| Compound | Space group | System | Functional | Work function [eV] |
|---|---|---|---|---|
| PdBi2 | Pa-3 | (100) surface | r2SCAN+rVV10 | 3.87 |
| Sr$_2$Pa$_3$Hf$_5$N$_{10}$(100) slab | C2/m, no. 12 | - | r2SCAN | 2.09 |
| Pd2Bi3 | P63/mmc | (10-10) surface | r2SCAN | 4.23 |
| LaNi$_3$(0001) slab | R$\bar{3}$m, no. 166 | - | r2SCAN+rVV10 | 2.88 |
| MnGe (manganese monogermanide) | P6$_3$/mmc, no. 194 | (11$\bar{2}$4) surface plane | r2SCAN | 4.44 |
| PaRu2In | Fm-3m | (111) surface | r2SCAN+rVV10 | 4.32 |
| Pt$_4$CuAl(010) slab | Cmmm, no. 65 | - | PBEsol | 5.57 |
| RhGeRuTe$_3$(101) slab | P2$_1$, no. 4 | - | r2SCAN+rVV10 | 4.79 |